Computed values

Q: What does r2SCAN+rVV10 give for Ba4PbZr5O15 (space group Cmmm, No. 65)?
A: The formation energy is -3.48 eV per atom.

Q: What does DFT (PBEsol) give for MgO (magnesia) (+4.5% biaxial strain in the (111) plane)?
A: The calculated band gap is 3.67 eV.
Experimentally, unstrained MgO (rock salt, Fm-3m) has a band gap of 7.7 eV.